According to HSE, N on O's site next to Ti on Hf's site in HfO2 (space group Pca21) (in its lowest form at each charge) (remark: its two charges lie on unlike sites or axes; not checked against measurements) has a (1+/1-) thermodynamic transition level above the valence band edge of 2.13 eV, a dε(+1/-1)/dP, referenced to the VBM of 0 meV/GPa and a d[EC − ε(+1/-1)]/dP of 9 meV/GPa. According to ωB97M-V//r²SCAN+rVV10, the reaction N-H* + RuCpEt(CO)2 → N-Ru(C5H5)(CO)2* + C2H6 (RuCpEt(CO)2 = dicarbonyl(cyclopentadienyl)(ethyl)ruthenium) on amorphous Si3N4 with 4.3 NH2 and 4.3 NH per nm² (1.16 nm² cell) (remark: r2SCAN+rVV10 missed its lab check on barriers; its edge-sharing tetrahedra may be unusually reactive; one patch of a glass that a learned potential made; the slab has a lower form) has an activation energy Ea referenced to the adsorbed state of 2.65 eV and an apparent activation energy relative to the separated reactants of 1.78 eV.